We ran r²SCAN on the (010) surface of In2ZrF6 (C2/m) (15.5 Å film) and found that its theoretical smallest direct gap is 3.225 eV.
When beta-PtO2 is calculated with HISS, the theoretical smallest direct gap is 3.043 eV.
When the (100) surface of MgCd4Se5 (I-4) (4.8 Å film) is calculated with HISS, the theoretical smallest direct gap is 2.883 eV.
When an isolated sheet of Sc2Bi2Sb2Te9 (Cm) (2 layers) is calculated with HSE06+D3(BJ), the theoretical smallest direct gap is 1.362 eV.
We ran HSE06 on the (11-20) surface of KLiS (P63/mmc) (4.2 Å film) and found that its theoretical smallest direct gap is 2.931 eV.
When the (010) CuCd2GaS4 surface (Cm) (5.8 Å film) is calculated with HSE03, the theoretical smallest direct gap is 1.746 eV.
When a sheet of Pb2CdO2Cl2 (C2/m) (2 layers) is calculated with HSE06, the theoretical smallest direct gap is 3.646 eV.
We ran PBEsol on the (001) WTiO4 surface (P2_1) (10.1 Å film) and found that its theoretical smallest direct gap is 0.308 eV.
When the (10-10) surface of NaLiNb2Se4 (P-3m1) (6.1 Å film) is calculated with HSE06, the theoretical smallest direct gap is 0.527 eV.
We ran HSE06@PBE on the (110) surface of Cd2SeTe (Pmn21) (8.0 Å film) and found that its theoretical smallest direct gap is 1.740 eV.
When the (100) Sr2Ca2Bi2S surface (I4/mmm) (10.3 Å film) is calculated with r²SCAN, the theoretical smallest direct gap is 0.992 eV.
We ran vdW-DF3-opt2 on the (10-10) ZnPbF6 surface (R-3) (4.6 Å film) and found that its theoretical smallest direct gap is 0.404 eV.
We ran PBEsol on the (311) diamond cubic Si surface (Fd-3m) (16.4 Å film, hydrogen-capped) and found that its theoretical smallest direct gap is 1.034 eV. When bulk Si (Fd-3m) is measured, the smallest direct gap is 3.4 eV (298 K, at Γ).
We ran HSE12s on CaAg2GeS4 (I222) and found that its theoretical smallest direct gap is 1.835 eV and its direction-averaged hole mass mh (harmonic mean) is 0.409 m0.
When the (11-20) surface of KYO2 (P63/mmc) (3.4 Å film) is calculated with N12-SX, the theoretical smallest direct gap is 3.510 eV.
We ran GAM on TlO3Cl (R3m) and found that its theoretical smallest direct gap is 4.528 eV.